Task: estimate the HISS result for LaMoO4 (space group I41/amd) (on the lattice of GdMoO4).
Answer: net magnetization 0.17 μB per atom

Task: estimate the DFT-PBEsol result for Al3Co5 (space group P3m1).
Answer: net magnetization 0.69 μB per atom

Q: What does PBEsol+SOC give for BCo6GeSi (space group P-6) (ferromagnetic)?
A: The net magnetization is 0.52 μB per atom.

Task: estimate the DFT-r2SCAN result for Cr2Cu3Ge (space group P6_3/mmc) (remark: not the ground state).
Answer: net magnetization 1.36 μB per atom

Q: What does DFT-r2SCAN give for Mn3N (space group P6_322) ((10-10) in-plane biaxial strain of +0.8%)?
A: The net magnetization is 2.32 μB per atom.

Q: What does HSEsol give for As2La2MnS2Zn (space group P-4m2) ((100) in-plane biaxial strain of +1%)?
A: The net magnetization is 0.00 μB per atom.

Q: What does DFT-PBEsol give for FeMn3Ni3 (space group R3m) (same cell size and shape as FePt3Ni3)?
A: The net magnetization is 1.89 μB per atom.

Task: estimate the rev-vdW-DF2 result for SrAcFeO4 (space group I4mm) (spins up-up-down).
Answer: net magnetization 0.14 μB per atom

Task: estimate the PBEsol+SOC result for Au2MnSn (space group Fm-3m) (-1.5% [111] uniaxial strain).
Answer: net magnetization 1.04 μB per atom

Task: estimate the DFT (LDA) result for Hf5Mn4Co (space group P4/mmm) (on the lattice of Hf5Ru4Co).
Answer: net magnetization 0.24 μB per atom

Q: What does DFT-r2SCAN give for CrCsTe2 (space group R3m) ((0001) in-plane biaxial strain of +0.5%)?
A: The net magnetization is 0.75 μB per atom.

Task: estimate the DFT-PBEsol result for Au7Cr3 (space group C2/m) (remark: not the ground state).
Answer: net magnetization 1.23 μB per atom

Q: What does vdW-DF-C09 give for MnRbSb (space group P4/nmm)?
A: The net magnetization is 0.00 μB per atom.

Q: What does optB88-vdW give for Co2Ga2Ir2MnZn (space group P4mm)?
A: The net magnetization is 0.52 μB per atom.

Task: estimate the r²SCAN+D3(BJ) result for C10H24Cu2N4O8 (space group P-1) (remark: not the ground state).
Answer: net magnetization 0.04 μB per atom

Task: estimate the DFT (LDA) result for Ni7Ti (space group P-6m2).
Answer: net magnetization 0.13 μB per atom

Q: What does DFT-HSE06 give for AgCo7CuSn3 (space group Imm2)?
A: The net magnetization is 1.10 μB per atom.

Task: estimate the revTPSS result for Ba2F2NiO2 (space group I4/mmm).
Answer: net magnetization 0.16 μB per atom

Q: What does DFT (LDA) give for Fe2S6Te (space group P4_2/mnm) (pressurized to 10 GPa)?
A: The net magnetization is 0.29 μB per atom.

Q: What does DFT-r2SCAN give for FeIrMoPb (space group R3m) (same cell size and shape as MoFeIrGe)?
A: The net magnetization is 0.00 μB per atom.

Q: What does GAM give for Al4Co5 (space group I4/mmm)?
A: The net magnetization is 0.73 μB per atom.

Q: What does DFT-r2SCAN give for Al2Mn6O (space group P-3m1)?
A: The net magnetization is 2.32 μB per atom.

Q: What does PBEsol+SOC give for BIr3Sm (space group Pm-3m)?
A: The net magnetization is 1.00 μB per atom.

Task: estimate the PBEsol+SOC result for MnPtPdNi5 (space group P4/mmm).
Answer: net magnetization 0.73 μB per atom

Task: estimate the DFT-HSE06 result for europium hydride chloride (space group P4/nmm) (-0.5% [110] uniaxial strain).
Answer: net magnetization 2.33 μB per atom

Task: estimate the DFT-PBEsol result for Co9Fe2Pd (space group P3m1) (+2% [0001] uniaxial strain).
Answer: net magnetization 1.66 μB per atom

Q: What does r²SCAN+SOC give for AlErSi2 (space group P-3m1)?
A: The net magnetization is 0.68 μB per atom.

Task: estimate the DFT-PBEsol result for Au2V (space group Immm) (remark: not the ground state).
Answer: net magnetization 0.55 μB per atom

Q: What does DFT-PBEsol give for Ti4NbCo5 (space group P4/mmm) (remark: doubtful)?
A: The net magnetization is 0.05 μB per atom.

Q: What does SCAN+rVV10 give for Mn2O5Sr3 (space group Immm)?
A: The net magnetization is 0.68 μB per atom.

Task: estimate the DFT-PBEsol result for Pd12TiV2Zr (space group I4/mmm).
Answer: net magnetization 0.17 μB per atom

Q: What does DFT-PBEsol give for Co5Ir4Ni (space group P4/mmm)?
A: The net magnetization is 0.62 μB per atom.